tetragonal Zr4Pd5In in P4/mmm, tetragonal, +1% uniaxial strain along [110] by MACE-MPA-0 (machine-learned potential) => volume 19.0 Å³/atom
orthorhombic TiRuNi3Co3 in Amm2, orthorhombic by OFR2 (remark: doubtful: it includes the strain energy of another functional's geometry) => formation energy 0.01 eV/atom
rhombohedral Sc2Mn3Ga in R-3m, rhombohedral, at 5 GPa by TM => density of states within about 0.2 eV of the Fermi level 0.785 states/eV per atom
pavonite (AgBi3S5), -1.5% biaxial strain in the (100) plane by r²SCAN => longest distance from S to its first shell of neighbours 3.025 Å, strain normal to the (100) plane 1.778 %